Computed values

compound & system & functional & remark & result \\
\hline
the reaction BH2* → BH* + H* on Mo(111) & - & optB88-vdW//rev-vdW-DF2 & not checked against measurements & ΔE_rxn (species adsorbed separately) 0.12 eV \\
β-Ga2O3 (010), clean surface & reaction Ga(tfac)3* + 3 H* (on O) → Ga vacancy holding 3 H + Ga(tfac)3(g) (tfac = trifluoroacetylacetonate) at a top Ga atom (originally bonded to 3 O), 1.37 nm² surface cell & ωB97M-V//r²SCAN+rVV10 & not checked against measurements; a state may be metastable; crowded by its periodic images; the surface is metastable, as it has a lower form & desorption energy of the etching product 4.37 eV \\